First-principles data

crystal  space group  case  functional  remark  calculated E_gap [eV]
SbTe₂Ti₂  #166  nanosheet, N = 2 layers  HSE06+D3(BJ)  -  0.0
CoGeTi (10-10)  #186  13.7 Å thick layer  HSE06  -  0.0
RbS₂Sc  #166  -  WC  -  1.6
GaRhZr₄ (100)  #97  16.6 Å thick layer  HSE06  -  0.0
Rb2CdNiF6  Fm-3m  -  HSE06  not the ground state; doubtful: two programs disagree under PBEsol  5.4
rutile MoO2  P42/mnm  (110) surface, 6.9 Å film  HSE06  -  0.0
Ru₄Ta₅W  #123  -  mBEEF  -  0.0
strontium tungstate (110)  #36  3.7 Å thick layer  HSE06  -  6.2
C₂HfIn₂V₃  #156  -  HSE06  -  0.0
vanadyl phosphate  #129  nanosheet, N = 2 layers  HISS  -  3.9
ITeV  #11  -  HSE06+D3  doubtful: the k-points may have missed a band edge, or a crossing of bands  1.1
NbFe2Te3  P21/m  sheet, 1 layer  HSE06  -  0.0